Simulation summary

Σ35 (513)[11-2] symmetric tilt grain boundary in rock-salt TiN by r2SCAN => closest N-N approach 2.44 angstrom, minimum N-Ti distance 1.93 angstrom, closest Ti-Ti approach 2.84 angstrom
(33-64) twin boundary in WC-type TaN by r2SCAN (remark: a lower structure may exist) => d_min(N-N) 2.70 angstrom, shortest N-Ta distance 2.02 angstrom, d_min(Ta-Ta) 2.83 angstrom
the Σ51 (117)[1-10] symmetric tilt grain boundary in rock-salt ZrN by r2SCAN => closest N-N approach 3.04 angstrom, minimum N-Zr distance 2.01 angstrom, closest Zr-Zr approach 3.06 angstrom